BaCaZn₄ in Immm
functional: r²SCAN
interband ε2 (3 eV): 4.7
interband ε2 (5 eV): 4.5

Sc₃Pd₂PtIn₃ in P6̄2m
functional: r²SCAN
permittivity at 633 nm (ε1): -4.6
permittivity at 633 nm (ε2): 25

Tb3NiSi2 in Pnma
functional: r²SCAN
resistivity times mean free path along worst axis: 83.7 ×10⁻¹⁶ Ω m²
spin polarisation of current: 8 %

CeYSeS in R3m
functional: r²SCAN
mean interband ε2 from 800 to 2500 nm: 30